{"compound": "BaLaZnNbO6", "space_group": "P1", "method": "SevenNet-0 (machine-learned potential)", "minimum optical phonon frequency ω_min at the Γ point (imaginary modes negative) [cm^-1]": 100.5}
{"compound": "CaHOBr", "space_group": "P6_3mc", "system": "using the SrHOBr cell parameters", "method": "r²SCAN", "minimum optical phonon frequency ω_min at the Γ point (imaginary modes negative) [cm^-1]": 42.34, "orientationally averaged electronic relative permittivity εr,∞": 2.837, "directionally averaged long-wavelength refractive index": 1.684, "birefringence (ne − no)": -0.013}
{"compound": "SnGeP2", "space_group": "I-42d", "method": "GGA-PBEsol", "minimum optical phonon frequency ω_min at the Γ point (imaginary modes negative) [cm^-1]": 54.31}
{"compound": "Mn6GaSn2Si3", "space_group": "Cmmm", "method": "GGA-PBEsol", "minimum optical phonon frequency ω_min at the Γ point (imaginary modes negative) [cm^-1]": -54.36}